DFT results

When Zr substituting for Ta (site 2 of 2) in Ta4GaGeC2 in P-6m2 (1 in 16) is calculated with r2SCAN meta-GGA, the lattice constant a is 3.188 Å, the lattice constant c is 12.99 Å, the mean distance from the doped site to its 3 nearest neighbours is 2.276 Å and the change in volume per atom is 0.963 %. When Sc-site Li (Li_Sc) in Sc₂C in P3̄m1 (1-in-18 replacement) is calculated with vdW-DF (remark: doubtful: it includes the strain energy of another functional's geometry), the substitution energy is 1.25 eV. We ran HSE06 hybrid DFT on the HfS (110) surface in I4₁md (d_slab = 13.1 Å) and found that its computed band gap is 0.34 eV. We ran r2SCAN meta-GGA on a (112̄0)-cut slab of LaZrPd₂Sb₂ (approximately 9 Å thick, indexed in the ordered unit cell, with Ce on the outermost La sites) and found that its net magnetic moment is 0.25 μB per atom. We ran r2SCAN+D3(BJ)-ATM on the (11-20) surface of BaMoSbO6 in P312 (5.4 Å film) (remark: doubtful) and found that its density of states within about 0.2 eV of the Fermi level is 0.078 states/eV per atom. We ran DFT (PBEsol) on Cs₂NiPo₂ in Immm and found that its lowest optical phonon at the zone centre (negative if imaginary) is 30.60 cm⁻¹. We ran rVV10 on ScSbSe2S in Pm and found that its bulk modulus is 35 GPa. We ran HSEsol+SOC on the CsPtF₆ (112̄0) surface in R3̄m (d_slab = 4.0 Å) and found that its computed band gap is 0.00 eV. We ran DFT-LDA on an isolated sheet of PtSeTe in P3̄m1 (1L) and found that its density of states within about 0.2 eV of the Fermi level is 0.400 states/eV per atom. We ran r2SCAN+rVV10 on the Ti₃Cu (110) surface in P4/mmm (d_slab = 4.0 Å) and found that its density of states within about 0.2 eV of the Fermi level is 1.212 states/eV per atom. We ran r2SCAN+SOC on the (110) surface of Zr5MoRh4 in P4/mmm (7.0 Å film) and found that its density of states within about 0.2 eV of the Fermi level is 0.769 states/eV per atom. We ran DFT (PBEsol) on O-site F (F_O) (next to 2 Ta) in NaBa₃Ta₂O₉ in P3̄m1 (1-in-18 replacement) and found that its substitution energy is -3.03 eV. When Pd-site Pt (Pt_Pd) (next to 8 Pd, 1 Ru and 5 Ti) in Ti₃RuPd₄ in P4/mmm (1-in-16 replacement) is calculated with BEEF-vdW (remark: doubtful: it includes the strain energy of another functional's geometry), the substitution energy is -0.49 eV. When MgGa2GeO6 in C2/c is calculated with DFT (PBEsol), the computed band gap is 2.27 eV. When the (101) surface of TiNb4Ge3 in I4/mcm (9.0 Å film) is calculated with r2SCAN meta-GGA, the density of states within about 0.2 eV of the Fermi level is 0.647 states/eV per atom. We ran MVS on the Zr₅NO₂ (110) surface in C2/c (d_slab = 9.8 Å) and found that its work function is 3.15 eV. When Re at the Sn position in NiAs-type SnCu (1 in 16) is calculated with r2SCAN meta-GGA, the lattice constant a is 4.118 Å, the lattice constant c is 4.986 Å, the mean distance from the doped site to its 6 nearest neighbours is 2.602 Å and the change in volume per atom is -1.788 %. When a neutral vacant Zn site (Va_Zn) (site 2 of 2) in MgRh₄Zn₃ in R3̄m (periodic cell with 32 atoms) is calculated with DFT (PBEsol), the density of states within about 0.4 eV of the Fermi level is 0.959 states/eV per atom. When the (100) surface of BaZn2AlSn in I4mm (6.9 Å film) is calculated with rMS-RPBEl, the work function is 3.39 eV. We ran HSE06 hybrid DFT on the VNbO₄ (001) surface in I4₁/a (d_slab = 12.6 Å) and found that its computed band gap is 2.22 eV. When a neutral vacant Rh site (Va_Rh) (8-fold site) in Y₃ZrRh₄ in P4/mmm (periodic cell with 32 atoms) is calculated with DFT (PBEsol), the density of states within about 0.4 eV of the Fermi level is 0.625 states/eV per atom. We ran r2SCAN meta-GGA on the θ-TaN (112̄0) surface (d_slab = 4.4 Å) and found that its density of states within about 0.2 eV of the Fermi level is 1.024 states/eV per atom. When Bi-site Ge (Ge_Bi) in SrBi₂O₄ in R3̄m (1-in-8 replacement) is calculated with vdW-DF (remark: doubtful: the moment doesn't fit the electron count, so bands are partly filled on this k-mesh), the net spin moment of the cell is 0.556 μB and the largest spin moment on one atom is 0.118 μB. When Nb₅Al in Cmmm is calculated with r2SCAN meta-GGA, the volume is 17.6 Å³ per atom.